tetragonal RuTa [P4/mmm] (+2.4% strain applied along the [100] axis) was studied in PET-OMAD-S (machine-learned potential), where its total energy per atom referenced to zero strain equals 5.094 meV atom⁻¹ and its uniaxial normal stress (compression negative) equals 3.928 GPa.
Within GGA-PBE, monoclinic As₄BIn₃ [Pm] (+1.5% strain applied along the [010] axis) is found to have a longest B–neighbour distance in the first coordination sphere of 2.395 Å and an average lateral strain of -0.354 %.
Within GGA-PBEsol, A15 Mo₃Pt is found to have an average DOS within approximately ±0.2 eV of the Fermi level of 1.011 states/eV per atom.
Within SevenNet-l3i5 (machine-learned potential), rhombohedral Na₂NbO₆Ta [R3] (+0.75% strain applied along the [0001] axis) is found to have an average volume per atom of 12.5 Å³ per atom.